PBE gives delta-WN (P-6m2, #187) a density of electronic states g(E) within roughly 0.2 eV on either side of the Fermi level of 0.498 states/eV per atom and a Fermi velocity averaged over the Fermi surface of 7.206 10⁵ m/s. revTPSS predicts that FeSe$_2$ (P-3m1, #164) (remark: not the ground state) has a density of electronic states g(E) within roughly 0.2 eV on either side of the Fermi level of 0.977 states/eV per atom, a Fermi velocity averaged over the Fermi surface of 1.964 10⁵ m/s, a spin polarization around the Fermi energy of -60.89 % and a largest local spin magnetic moment μ$_{spin}$ of 1.454 Bohr magnetons. WC predicts that B2 NiAl (Pm-3m) (-0.8% biaxial strain in the (110) plane) has a density of electronic states g(E) within roughly 0.2 eV on either side of the Fermi level of 0.408 states/eV per atom and a Fermi velocity averaged over the Fermi surface of 7.399 10⁵ m/s. PBEsol gives Ti$_3$SeS$_2$ (P-6m2, #187) ([0001] axis strained uniaxially by -1%) (remark: doubtful) a density of electronic states g(E) within roughly 0.2 eV on either side of the Fermi level of 0.236 states/eV per atom. PBE gives Zn$_4$CBr$_4$ (I4/mmm, #139) (remark: doubtful) a density of electronic states g(E) within roughly 0.2 eV on either side of the Fermi level of 0.042 states/eV per atom. PBE predicts that cubic perovskite SrNbO3 (Pm-3m) (+1% biaxial strain in the (001) plane, other dimensions held) has a density of electronic states g(E) within roughly 0.2 eV on either side of the Fermi level of 0.259 states/eV per atom, a strain energy E$_s$ of 3.054 meV atom⁻¹ and a mean in-plane stress σ$_∥$ (positive = tensile) of 3.934 GPa. LDA predicts that Nb$_4$CN$_3$ (Cmmm, #65) has a density of electronic states g(E) within roughly 0.2 eV on either side of the Fermi level of 0.408 states/eV per atom. PBE predicts that NbMoN$_2$ (P-3m1, #164) ((11-20) in-plane biaxial strain of +1%) has a density of electronic states g(E) within roughly 0.2 eV on either side of the Fermi level of 0.424 states/eV per atom, a strain energy E$_s$ of 4.462 meV atom⁻¹ and a mean in-plane stress σ$_∥$ (positive = tensile) of 6.485 GPa. PBE gives Cu$_2$Zn$_3$O$_5$ (R3m, #160) (using the Cd$_2$Zn$_3$O$_5$ cell parameters) a density of electronic states g(E) within roughly 0.2 eV on either side of the Fermi level of 0.520 states/eV per atom, a spin polarization around the Fermi energy of -56.01 % and a largest local spin magnetic moment μ$_{spin}$ of 0.525 Bohr magnetons. r2SCAN gives TiTaSe$_4$ (P-6m2, #187) a density of electronic states g(E) within roughly 0.2 eV on either side of the Fermi level of 0.510 states/eV per atom. PBEsol predicts that LaGa2 (P6/mmm) has a density of electronic states g(E) within roughly 0.2 eV on either side of the Fermi level of 0.552 states/eV per atom and a Fermi velocity averaged over the Fermi surface of 4.572 10⁵ m/s. LAK predicts that Sb (Pm-3m) (at 1 GPa) (remark: doubtful) has a density of electronic states g(E) within roughly 0.2 eV on either side of the Fermi level of 0.469 states/eV per atom. LDA gives MoReS$_3$Se (P3m1, #156) ((0001) in-plane biaxial strain of +3%) a density of electronic states g(E) within roughly 0.2 eV on either side of the Fermi level of 0.547 states/eV per atom. PBE gives Mn$_3$Fe$_2$RuAs$_3$ (Amm2, #38) a density of electronic states g(E) within roughly 0.2 eV on either side of the Fermi level of 0.440 states/eV per atom, a spin polarization around the Fermi energy of -43.31 % and a largest local spin magnetic moment μ$_{spin}$ of 3.161 Bohr magnetons. LDA predicts that a 2D sheet of YVS$_6$ (+2.4% in-plane biaxial strain) (remark: doubtful: the average over energy may be far from the value at the Fermi level itself, and can even change the other way) has a density of electronic states g(E) within roughly 0.2 eV on either side of the Fermi level of 0.373 states/eV per atom. PBE gives Ta$_2$Nb$_4$C$_3$ (C2/m, #12) (C2/m ordering, 50% unlike pairs) a density of electronic states g(E) within roughly 0.2 eV on either side of the Fermi level of 0.330 states/eV per atom.